Formula; Space group; Method; Result
La2MnPt4Sn3; P-4m2; r2SCAN; "La 5d PDOS at E_F (states/eV/La atom) 0.74; La 4f PDOS at E_F (states/eV/La atom) 0.080; Mn 3d PDOS at E_F (states/eV/Mn atom) 0.28; Pt 5d PDOS at E_F (states/eV/Pt atom) 0.25; Sn 5s PDOS at E_F (states/eV/Sn atom) 0.033; Sn 5p PDOS at E_F (states/eV/Sn atom) 0.40"
CaPtSn2; P2_1/m; r2SCAN; "Ca 3d PDOS at E_F (states/eV/Ca atom) 0.29; Pt 5d PDOS at E_F (states/eV/Pt atom) 0.25; Sn 5s PDOS at E_F (states/eV/Sn atom) 0.043; Sn 5p PDOS at E_F (states/eV/Sn atom) 0.39"
Pt2AgIn4; R-3m; r2SCAN; "Pt 5d PDOS at E_F (states/eV/Pt atom) 0.21; Ag 4d PDOS at E_F (states/eV/Ag atom) 0.046; In 5s PDOS at E_F (states/eV/In atom) 0.085; In 5p PDOS at E_F (states/eV/In atom) 0.41"
Y4GaSe3; Cmmm; r2SCAN; "Y 4d PDOS at E_F (states/eV/Y atom) 0.54; Ga 4s PDOS at E_F (states/eV/Ga atom) 0.003; Ga 4p PDOS at E_F (states/eV/Ga atom) 0.41; Se 4p PDOS at E_F (states/eV/Se atom) 0.064"
Ba2Au6Sn3; P-62m; r2SCAN; "Ba 5d PDOS at E_F (states/eV/Ba atom) 0.41; Au 5d PDOS at E_F (states/eV/Au atom) 0.083; Sn 5s PDOS at E_F (states/eV/Sn atom) 0.052; Sn 5p PDOS at E_F (states/eV/Sn atom) 0.66"
KSrF4; I4_1/amd; r2SCAN; "Sr 4d PDOS at E_F (states/eV/Sr atom) 0.011; F 2p PDOS at E_F (states/eV/F atom) 0.32"
SrIn8Bi6; R-3; r²SCAN+rVV10; "Sr 4d PDOS at E_F (states/eV/Sr atom) 0.21; In 5s PDOS at E_F (states/eV/In atom) 0.21; In 5p PDOS at E_F (states/eV/In atom) 0.29; Bi 6s PDOS at E_F (states/eV/Bi atom) 0.058; Bi 6p PDOS at E_F (states/eV/Bi atom) 0.29"
WRh2Ir; Ama2; r2SCAN; "W 5d PDOS at E_F (states/eV/W atom) 0.50; Rh 4d PDOS at E_F (states/eV/Rh atom) 0.74; Ir 5d PDOS at E_F (states/eV/Ir atom) 0.60"
NbPdAuZn; P4mm; r2SCAN; "Nb 4d PDOS at E_F (states/eV/Nb atom) 1.12; Pd 4d PDOS at E_F (states/eV/Pd atom) 0.21; Au 5d PDOS at E_F (states/eV/Au atom) 0.12; Zn 3d PDOS at E_F (states/eV/Zn atom) 0.006"
Y3ScZn; Cmcm; r2SCAN; "Y 4d PDOS at E_F (states/eV/Y atom) 1.05; Sc 3d PDOS at E_F (states/eV/Sc atom) 0.88; Zn 3d PDOS at E_F (states/eV/Zn atom) 0.016"
La2Pd9Al; Cmmm; r2SCAN; "La 5d PDOS at E_F (states/eV/La atom) 0.35; La 4f PDOS at E_F (states/eV/La atom) 0.039; Pd 4d PDOS at E_F (states/eV/Pd atom) 0.28; Al 3p PDOS at E_F (states/eV/Al atom) 0.45"
Ca6Au2Sn7; C2/m; r2SCAN; "Ca 3d PDOS at E_F (states/eV/Ca atom) 0.20; Au 5d PDOS at E_F (states/eV/Au atom) 0.087; Sn 5s PDOS at E_F (states/eV/Sn atom) 0.036; Sn 5p PDOS at E_F (states/eV/Sn atom) 0.31"
ordered NiIn0.5Al0.5; P4/mmm; r2SCAN; "Ni 3d PDOS at E_F (states/eV/Ni atom) 0.50; In 5s PDOS at E_F (states/eV/In atom) 0.045; In 5p PDOS at E_F (states/eV/In atom) 0.28; Al 3p PDOS at E_F (states/eV/Al atom) 0.24"
Pt5InSn; P4/mmm; r2SCAN; "Pt 5d PDOS at E_F (states/eV/Pt atom) 0.39; In 5s PDOS at E_F (states/eV/In atom) 0.14; In 5p PDOS at E_F (states/eV/In atom) 0.11; Sn 5s PDOS at E_F (states/eV/Sn atom) 0.031; Sn 5p PDOS at E_F (states/eV/Sn atom) 0.26"
Sr2Au2Sn3; Cmcm; r2SCAN; "Sr 4d PDOS at E_F (states/eV/Sr atom) 0.34; Au 5d PDOS at E_F (states/eV/Au atom) 0.094; Sn 5s PDOS at E_F (states/eV/Sn atom) 0.030; Sn 5p PDOS at E_F (states/eV/Sn atom) 0.41"
Pt3CuAs8; R-3; r2SCAN; "Pt 5d PDOS at E_F (states/eV/Pt atom) 0.17; Cu 3d PDOS at E_F (states/eV/Cu atom) 0.35; As 4s PDOS at E_F (states/eV/As atom) 0.052; As 4p PDOS at E_F (states/eV/As atom) 0.29"
TiRh5Zn2; I4/mmm; r2SCAN; "Ti 3d PDOS at E_F (states/eV/Ti atom) 0.44; Rh 4d PDOS at E_F (states/eV/Rh atom) 0.51; Zn 3d PDOS at E_F (states/eV/Zn atom) 0.014"
BaSr3Ag; P2_1/m; r2SCAN; "Ba 5d PDOS at E_F (states/eV/Ba atom) 1.24; Sr 4d PDOS at E_F (states/eV/Sr atom) 0.84; Ag 4d PDOS at E_F (states/eV/Ag atom) 0.023"
YPt6Ga4; P-6m2; r2SCAN; "Y 4d PDOS at E_F (states/eV/Y atom) 0.68; Pt 5d PDOS at E_F (states/eV/Pt atom) 0.35; Ga 4s PDOS at E_F (states/eV/Ga atom) 0.066; Ga 4p PDOS at E_F (states/eV/Ga atom) 0.32"
Ba2Pd6BiP; Pmmn; r2SCAN; "Ba 5d PDOS at E_F (states/eV/Ba atom) 0.27; Pd 4d PDOS at E_F (states/eV/Pd atom) 0.34; Bi 6s PDOS at E_F (states/eV/Bi atom) 0.018; Bi 6p PDOS at E_F (states/eV/Bi atom) 0.42; P 3p PDOS at E_F (states/eV/P atom) 0.73"
CoFeS4; P2/m; r2SCAN; "Co 3d PDOS at E_F (states/eV/Co atom) 0.42; Fe 3d PDOS at E_F (states/eV/Fe atom) 0.22; S 3p PDOS at E_F (states/eV/S atom) 0.10"
Sc2Re3Al; P63/mmc; r2SCAN; "Sc 3d PDOS at E_F (states/eV/Sc atom) 0.67; Re 5d PDOS at E_F (states/eV/Re atom) 0.45; Al 3p PDOS at E_F (states/eV/Al atom) 0.32"
ZrCo3Al2; P4/mmm; r2SCAN; "Zr 4d PDOS at E_F (states/eV/Zr atom) 0.60; Co 3d PDOS at E_F (states/eV/Co atom) 0.36; Al 3p PDOS at E_F (states/eV/Al atom) 0.13"
V5GaC2; Immm; r2SCAN; "V 3d PDOS at E_F (states/eV/V atom) 0.56; Ga 4s PDOS at E_F (states/eV/Ga atom) 0.008; Ga 4p PDOS at E_F (states/eV/Ga atom) 0.092; C 2p PDOS at E_F (states/eV/C atom) 0.051"
Ti6VTe2; P-62m; r2SCAN; "Ti 3d PDOS at E_F (states/eV/Ti atom) 0.73; V 3d PDOS at E_F (states/eV/V atom) 0.55; Te 5s PDOS at E_F (states/eV/Te atom) 0.004; Te 5p PDOS at E_F (states/eV/Te atom) 0.038"
SrPt3As; I4mm; r2SCAN; "Sr 4d PDOS at E_F (states/eV/Sr atom) 0.43; Pt 5d PDOS at E_F (states/eV/Pt atom) 0.54; As 4s PDOS at E_F (states/eV/As atom) 0.10; As 4p PDOS at E_F (states/eV/As atom) 0.58"
Ca2AuGeSi2; Fmmm; r2SCAN; "Ca 3d PDOS at E_F (states/eV/Ca atom) 0.14; Au 5d PDOS at E_F (states/eV/Au atom) 0.021; Ge 4s PDOS at E_F (states/eV/Ge atom) 0.001; Ge 4p PDOS at E_F (states/eV/Ge atom) 0.077; Si 3p PDOS at E_F (states/eV/Si atom) 0.11"
BaIn2Bi; P4/mmm; r²SCAN+rVV10; "Ba 5d PDOS at E_F (states/eV/Ba atom) 0.39; In 5s PDOS at E_F (states/eV/In atom) 0.099; In 5p PDOS at E_F (states/eV/In atom) 0.43; Bi 6s PDOS at E_F (states/eV/Bi atom) 0.030; Bi 6p PDOS at E_F (states/eV/Bi atom) 0.38"
Sr2Ag6GaAl; C2/m; r2SCAN; "Sr 4d PDOS at E_F (states/eV/Sr atom) 0.40; Ag 4d PDOS at E_F (states/eV/Ag atom) 0.039; Ga 4s PDOS at E_F (states/eV/Ga atom) 0.038; Ga 4p PDOS at E_F (states/eV/Ga atom) 0.58; Al 3p PDOS at E_F (states/eV/Al atom) 0.59"
Pd3CuAl4; R3; r2SCAN; "Pd 4d PDOS at E_F (states/eV/Pd atom) 0.12; Cu 3d PDOS at E_F (states/eV/Cu atom) 0.070; Al 3p PDOS at E_F (states/eV/Al atom) 0.20"
AuZr4S8; F-43m; r2SCAN; "Au 5d PDOS at E_F (states/eV/Au atom) 0.038; Zr 4d PDOS at E_F (states/eV/Zr atom) 0.77; S 3p PDOS at E_F (states/eV/S atom) 0.070"
KCu6P2; P4/mmm; r2SCAN; "Cu 3d PDOS at E_F (states/eV/Cu atom) 0.17; P 3p PDOS at E_F (states/eV/P atom) 0.63"